{"formula": "Li2LuON", "sg": "P3m1", "xc": "r2SCAN", "density ρ [g/cm^3]": 6.94, "energy above the convex hull of competing phases [meV atom⁻¹]": 87, "crystal binding energy relative to isolated atoms [eV per atom]": 4.95}
{"formula": "CaMgTl₂", "sg": "Fm3̄m", "xc": "r2SCAN", "density ρ [g/cm^3]": 7.57, "energy above the convex hull of competing phases [meV atom⁻¹]": -26, "crystal binding energy relative to isolated atoms [eV per atom]": 2.32, "electronic DOS g(EF) [per eV per atom]": 0.22}
{"formula": "BaCrS₂Br", "sg": "P4/mmm", "xc": "r²SCAN+rVV10", "density ρ [g/cm^3]": 4.77, "energy above the convex hull of competing phases [meV atom⁻¹]": 274, "crystal binding energy relative to isolated atoms [eV per atom]": 4.25, "electronic DOS g(EF) [per eV per atom]": 0.24}
{"formula": "GaTeBr₃Cl₄", "sg": "P3", "xc": "r²SCAN+D4", "density ρ [g/cm^3]": 2.87, "energy above the convex hull of competing phases [meV atom⁻¹]": 15}
{"formula": "PbTaS₂", "sg": "P6₃/mmc", "xc": "vdW-DF-cx", "density ρ [g/cm^3]": 8.75, "energy above the convex hull of competing phases [meV atom⁻¹]": -16, "electronic DOS g(EF) [per eV per atom]": 0.29}
{"formula": "Mg₂B₃C", "sg": "Pmm2", "xc": "r2SCAN", "density ρ [g/cm^3]": 2.89, "energy above the convex hull of competing phases [meV atom⁻¹]": 43, "crystal binding energy relative to isolated atoms [eV per atom]": 5.08, "electronic DOS g(EF) [per eV per atom]": 0.08}
{"formula": "rhombohedral perovskite LaGaO₃", "xc": "r2SCAN", "density ρ [g/cm^3]": 7.23, "energy above the convex hull of competing phases [meV atom⁻¹]": -15, "crystal binding energy relative to isolated atoms [eV per atom]": 6.02, "experiment": "LaGaO3 (perovskite, Pnma): density 7.208 g/cm³ (from unit-cell volume)"}
{"formula": "Si17N21", "sg": "C2/m", "xc": "r2SCAN", "density ρ [g/cm^3]": 3.08, "energy above the convex hull of competing phases [meV atom⁻¹]": 53, "crystal binding energy relative to isolated atoms [eV per atom]": 5.92}